Computed values

| formula | symmetry | theory | remark | heat of formation [eV per atom] |
|---|---|---|---|---|
| CuNbVO6 | P1 | BEEF-vdW | - | -2.1 |
| TiV2SiC4 | Pmm2 | HSE06 hybrid DFT | - | 0.0 |
| Co2HfSi2 | I4/mmm | DFT-LDA | - | -0.9 |
| NaAlSn2O6 | R3 | MACE-MPA-0 (machine-learned potential) | - | -2.1 |
| BAl3P3As | Pm | r2SCAN+SOC | - | -0.4 |
| Sr2GaO4 | I4/mmm | DFT (PBEsol) | - | -2.3 |
| In2AlP2As | Cm | vdW-DF3-opt1 | doubtful: it includes the strain energy of another functional's geometry | -0.3 |
| ScZnInO4 | Imma | DFT-LDA | doubtful: it includes the strain energy of another functional's geometry | -2.5 |
| CaGaSiN | P4/nmm | r2SCAN meta-GGA | - | -0.6 |
| LaMoN3 | Ama2 | HSE06 hybrid DFT | - | -0.9 |
| AgLaPtAu | R3m | HSE06 hybrid DFT | doubtful: it includes the strain energy of another functional's geometry | -0.7 |
| Be2HgZn3O6 | P3m1 | r2SCAN meta-GGA | - | -1.7 |